Simulation summary

At the r²SCAN-D4//ωB97X-D3(BJ) level, the gas-phase ion-pair formation e⁻ + W(NtBu)2(NMe2) → W(NtBu)2⁺ + NMe2⁻ + e⁻ (remark: not checked against measurements) shows a thermodynamic threshold energy at 0 K of 9.90 eV.
At the rev-vdW-DF2 level, surface-bound CH3C on the (211) facet of iridium (slab cell with a surface area of 1.09 nm²) shows an electron work function at a surface coverage of 0.9 nm⁻² of 5.14 eV, an adsorbate Bader charge, averaged over the adlayer, at 0.9 adsorbates/nm² of -0.25 e, an electron work function at a surface coverage of 2.7 nm⁻² of 4.51 eV, an adsorbate Bader charge, averaged over the adlayer, at 2.7 adsorbates/nm² of -0.23 e, an electron work function at a surface coverage of 3.7 nm⁻² of 4.23 eV and an adsorbate Bader charge, averaged over the adlayer, at 3.7 adsorbates/nm² of -0.26 e.
According to r2SCAN meta-GGA, a Zn atom (neighbours O at 2.01, 2.06, 2.11, 2.16 and 2.28 Å; nearest metal Zn at 2.91 Å; 5.28 Å from the defect) at an O vacancy holding one H (charge 0; as H on metal; the missing O was bonded to 1 In, 1 Ga and 2 Zn; nearest metals Ga at 1.9 Å, Zn at 2.0 Å, In at 2.2 Å, Zn at 2.7 Å and Ga at 3.5 Å) in low-density amorphous InGaZnO4 (5.53 g/cm³) (remark: a learned potential made the glass; it may ionize in a larger cell; this form is never the stable one in HSE06) has a spin-up minus spin-down s-electron count in the atomic PAW sphere of 0.006 electrons, an on-site p spin magnetisation within the PAW radius of 0.004 electrons and an on-site d spin population (PAW sphere) of 0.001 electrons.
At the B3LYP-D4/C-PCM level, the intermediate in the aqueous cleavage of the Si-H bond of SiH-H on an edge of a ten-atom cage cut from silicon and capped with H, as on a (100) face (a cluster model of silicon) by HF (3 further explicit waters, etchant at 1 mol/L, associative path; at this point: adduct) shows a silicon–hydrogen separation along the bond to the leaving group of 1.491 angstrom, a new Si–F bond length of 1.871 angstrom and an angle θ between the newly formed bond and the bond to the leaving group (LG) of 87 degrees.
According to harmonic transition-state theory on rev-vdW-DF2, the reaction CH2NC* → CH2* + CN* on Mo(110) (remark: this method missed its lab check on barriers) has a log10 k_fwd (s⁻¹) at 200 °C of 6.9, a log10 k_fwd (s⁻¹) at 300 °C of 8.0, a log10 k_fwd (s⁻¹) at 400 °C of 8.8 and a lg(k_rev/s⁻¹) at 300 °C, site-normalised, unit coverages of -4.1.
At the HSE06 hybrid DFT level, tungsten substituting for gallium together with added hydrogen near the amorphous SiO2/amorphous InGaZnO4 interface (in the amorphous InGaZnO4, 6.1 Å away from interface 1) (remark: one site in one model; one charge is only metastable; the glass itself may hold the carrier; the passivant doesn't stay bonded at the defect; includes a wider rearrangement of the stack; an unsure charge correction; this method missed its lab check) shows a (+3/+2) charge transition level above the VBM of amorphous InGaZnO4 of 3.01 eV.
According to RPBE ΔSCF on r²SCAN+rVV10 geometries, a surface Ru atom (bonded to 6 Al and 4 Ru, and to Cl and Al of the adsorbate; 0.1 Å above the adsorbate-free surface's top heavy atom; one of 2 alike) beside intact adsorbed AlCl3 on pristine RuAl(110) (at a coverage of 1.00/nm²) (remark: its lab check passed, but had no case like this; its calibration, in a metal, may not carry over; at best metastable, as a reacted form is lower) has a Ru 3d5/2 core-level binding energy (CLBE, Fermi-level reference, aligned to one measured peak) of 278.83 eV.
According to r2SCAN meta-GGA, the (0001) intrinsic stacking fault with ...ABABCACA... stacking in ZnO in No. 186 (in-plane biaxial strain of −2% (negative = compressive)) (remark: not checked against measurements) has a planar fault energy of 48.3 mJ/m².
At the harmonic transition-state theory on rev-vdW-DF2 level, CHCO* → CH* + CO* on Ru(0001) (remark: this method missed its lab check on barriers) shows a log10 k_fwd (s⁻¹) at 200 °C of 10.0, a log10 k_fwd (s⁻¹) at 300 °C of 10.6, a log10 k_fwd (s⁻¹) at 400 °C of 11.1 and a lg(k_rev/s⁻¹) at 300 °C, site-normalised, unit coverages of 1.9.
According to r²SCAN on r²SCAN+rVV10 geometries, a C atom (in C2H5S; bonded to 3 H and C) of the adsorbed product of the step OH* + EtSH → SEt* + H2O on α-cristobalite SiO2(101) with 4.9 single silanols per nm² (coverage 0.61 per nm²) (remark: the product may have lower forms) has an atoms-in-molecules (AIM) charge on C in the ground state of -0.01 e, a QTAIM charge of C in the presence of the core hole, including the hole's charge of -1.09 e and a Bader electron gain ΔN of the adsorbate in response to core ionization (overestimates the transferred charge) of 0.10.
At the r²SCAN+rVV10 level, an F atom (in F5W; bonded to W, and to Hf of the surface; one of 2 alike) of reacted WF6 (split into F5W (on Hf and O) and F (on Hf)) on pristine (-111) facet of m-HfO2 (at a coverage of 0.76/nm²) (remark: other products may be lower) shows a F-W bond distance of 2.08 angstrom, an adsorbate–substrate bond distance d(F–Hf) of 2.23 angstrom and a vertical position with respect to the top non-H surface atom prior to adsorption of 0.8 angstrom.
At the DFT (PBEsol) level, Ruddlesden-Popper Sr4Ti3O10 ((001) film at +0.5% biaxial strain, space group Cmc21, the ideal Ruddlesden-Popper cell's axes a ≤ b, single domain at 0 K and fixed strain) (remark: the same calculation in r2SCAN+rVV10 missed its lab check; functionals disagree on whether it's polar; the cell is polar, so this may be a frozen ferroelectric's response; its symmetry isn't settled) shows an average static permittivity ⟨ε_s⟩ of 530, a static out-of-plane permittivity of 37.6, a static dielectric constant along a of 780, a zero-frequency dielectric constant for E ∥ b of 780 and a static dielectric constant along c of 37.6.
At the rev-vdW-DF2//r²SCAN+rVV10 level, Br-adsorbed Cu(111) (θ = 13.7 Br/nm², initially adsorbate-free surface) (0.66 nm² slab cell) (remark: a rebuilt layer, which a real surface needn't reach; r2SCAN+rVV10 missed its lab check on level shifts) shows a surface work function of 6.17 eV and a shift in work function (ΔΦ) caused by the surface modification of 1.11 eV.
According to r2SCAN meta-GGA, an In atom (bonded to 5 O at 2.03 to 2.50 Å) in amorphous In-Ga-Zn oxide (In:Ga:Zn = 1:1:2) (defect-free, quenched sample 1) (remark: such values missed their lab check, which had only other elements; a learned potential made the glass) has a C_Q (e²qQ/h) of ¹¹⁵In of -208 MHz and a η (EFG) of 0.77.
According to r2SCAN meta-GGA, slip by 1/3[1-100] on (0001) in CdS in P63mc (in the glide set, under 3% compressive strain along the plane's normal, counting the work against that constant stress) has a magnitude of the slip vector of 2.404 angstrom.
At the r²SCAN-D4/SMD//B3LYP-D4 level, the reaction of Si(NH2)3-NHSiH3 (SiN cluster model) with liquid water to break the Si-N bond (associative reaction in pure water with 3 more waters included explicitly) (remark: this method missed its lab check; in ωB97M-V/SMD it lies below a neighboring minimum, so is no barrier from that side) shows a free energy of the H-transfer transition state TS3 relative to the isolated reactants at 25 °C of 13.7 kJ/mol.